* Ta2O5 (C2): r²SCAN ΔE(VB1–VB2) 0.86 eV
* CsNa2TlCl6 (R3): r²SCAN+rVV10 ΔE(VB1–VB2) 0.00 eV
* strontium metagermanate (C2/c, no. 15): r²SCAN ΔE(VB1–VB2) 0.15 eV
* Ca2Sn3O8 (P63mc): r²SCAN ΔE(VB1–VB2) 0.00 eV
* dysprosium sesquisulfide (Pnma, no. 62): r²SCAN ΔE(VB1–VB2) 0.23 eV
* Rb3Ca2Cl7 (I4/mmm): r²SCAN+rVV10 ΔE(VB1–VB2) 0.00 eV
* Cs(NH3)2NH2 (C2221): r²SCAN+rVV10 ΔE(VB1–VB2) 0.00 eV
* Sr2PtTiO6 (P21/c, no. 14): r²SCAN ΔE(VB1–VB2) 0.00 eV